DFT results

Crystal; Space group; System; Functional; Remark; Result
SrAuF4; I4/mcm; neutral Au-on-Sr antisite, 24-atom cell, from the pure elements; SevenNet-0 (machine-learned potential); -; formation energy E_f 9.65 eV
Mo1 Se3 Te1 Zr1; P3m1; Cl-for-Se substitution (site 2 of 3), substituted fraction x = 1/12; rVV10; -; substitution energy E_sub 0.21 eV
post-perovskite CaIrO3; -; In-for-Ir substitution, substituted fraction x = 1/6; HSE06; doubtful: it includes the strain energy of another functional's geometry; substitution energy E_sub -1.13 eV
Bi4 In5 Sn2; P2/m; -; HSE06; doubtful: it includes the strain energy of another functional's geometry; formation energy per atom 0.10 eV per atom
L12 Pd3Sn; Pm-3m; Ni substituting for Pd, 4.17% Ni; r2SCANh; -; calculated electronic gap between occupied and empty levels 0.000 eV
NbPtB; Cmcm; C substituting for B, 1 in 10; r2SCAN+D3(BJ); -; DOS within ~0.4 eV of EF 0.374 states/eV per atom
O6 Sn1 Sr4; R-3c; Sb-for-Sn substitution, substituted fraction x = 1/4; MS-B86bl; doubtful: it includes the strain energy of another functional's geometry; substitution energy E_sub 1.72 eV
Pd1 Rh1 Sc2; P4/mmm; (110)-oriented surface, 9.0 Å thin film; MACE-MPA-0 (machine-learned potential); -; surface energy 1.22 J/m2
Al1 Ni4 Zn1; C2/m; (100)-oriented surface, 3.8 Å thin film; HISS; doubtful: it includes the strain energy of another functional's geometry; surface energy 2.11 J/m2
Be3 Se1 Te5 Zn3; P3m1; Mg-for-Be substitution (site 1 of 3), substituted fraction x = 1/9; M06-SX; -; "calculated largest energy gap near the Fermi level 2.097 eV; calculated electronic gap between occupied and empty levels 2.097 eV"
Al5 Nb1 Pt2; Fmmm; -; r2SCAN; -; mean atomic volume 15.3 Å3/atom
As1 La1 Pd1 Rh1 Sb1; P4/nmm; neutral C interstitial, 30-atom supercell; r2SCAN; -; displacement d_max of the most displaced host atom 0.322 Å
Au1 Fe1 Pd2; P4/mmm; -; PBEsol; -; magnetization M 0.91 μ_B/atom
B1 Ir6 Sc1 Y1; F-43m; -; PET-OMat-S (machine-learned potential); -; "shear sound speed (polycrystalline) 2.768 km s⁻¹; θD from elastic constants 371.6 K"
Si1 Zn1 Zr2; C2; Hf-for-Zr substitution (next to 3 Si and 4 Zn), substituted fraction x = 1/14; PET-OMat-S (machine-learned potential); -; substitution energy E_sub 0.19 eV
Ba3 Bi2 Na3 Sb1; P-62m; -; PBEsol; -; electron band mass 0.13 m0
Sc2AsSe; P4/mmm; neutral Ar interstitial, 32-atom cell, from the pure elements; BEEF-vdW; doubtful: it includes the strain energy of another functional's geometry; formation energy E_f 8.06 eV
CuGaCl2I2; P1; neutral I vacancy (site 2 of 2), 36-atom cell; SCAN+rVV10; -; "total spin moment per cell 1 μB; maximum atom-resolved spin moment 0.301 μB"
Al7 Co2 Fe2; C2/m; (010)-oriented surface, 11.1 Å thin film; r2SCAN; -; "DOS within ~0.2 eV of EF 0.405 states/eV per atom; spin polarization P close to the Fermi level -23.49 %; maximum atom-resolved spin moment 2.260 μB"
CsRbHOCl; Cm; (010) surface, 6.5 Å film; PBEsol; -; electron affinity χ 1.76 eV
body-centered cubic Au; -; (311)-oriented surface, 6.4 Å thin film; PBEsol; -; DOS within ~0.2 eV of EF 0.311 states/eV per atom
MgPd3In3; R-3m; neutral Pd vacancy, 28-atom cell, from the pure elements; HSE06; doubtful: it includes the strain energy of another functional's geometry; formation energy E_f 1.47 eV
Cr2 Ta1 W1; P4/mmm; Hf-for-Ta substitution, 25% Hf-doped; r2SCAN+rVV10; -; DOS within ~0.4 eV of EF 0.710 states/eV per atom
Cu5 Ge1 Pd6; Immm; neutral Cu vacancy (next to 8 Pd), 24-atom supercell, referenced to the pure elements; r2SCAN; -; formation energy E_f 0.76 eV
Ni1 Pd3 Se8 Sr4; C2/m; -; r2SCAN; -; calculated band gap 0.22 eV
Al3 Ga1 N3 P1; Amm2; neutral Al-on-Ga antisite defect, 64-atom supercell; BLYP; -; calculated electronic gap between occupied and empty levels 0.000 eV
Co1 Ge4 Ir2; -; thin (110)-oriented layer, ca. 10 Å thick, in the ordered crystal's own setting; PBEsol; -; work function Φ 4.74 eV
Lu1 O4 V1; C2/c; In-for-vanadium substitution, substituted fraction x = 1/4; r2SCAN+D3(BJ)-ATM; -; "total spin moment per cell 2 μB; maximum atom-resolved spin moment 0.617 μB"
Au1 Pd5; Cmmm; (010)-oriented surface, 11.7 Å thin film; HSE06; -; DOS within ~0.2 eV of EF 0.930 states/eV per atom
MnFe2PtNi2; Pm; -; HSE06; doubtful: it includes the strain energy of another functional's geometry; formation energy per atom -0.27 eV per atom
Ge1 O2; Cc; (010)-oriented surface, 13.4 Å thin film; r2SCAN; -; "average distance from each atom to its closest neighbor 1.733 Å; vertical distance between the film's topmost and bottommost nuclei 10.70 Å; shortest nearest-neighbor distance 1.696 Å"
Ca1 Ga1 Pt1; P-6m2; (11-20)-oriented surface, 4.3 Å thin film; PBEsol; doubtful; work function Φ 3.15 eV